1. Al$_{3}$LaMg$_{2}$ [P6/mmm, no. 191]: DFT (PBEsol) cell volume per atom 21.5 Å3/atom
2. SSeW [P$\bar{3}$m1, no. 164], biaxially strained by -2.4% in the (0001) plane: GFN1-xTB (tight binding) cell volume per atom 17.2 Å3/atom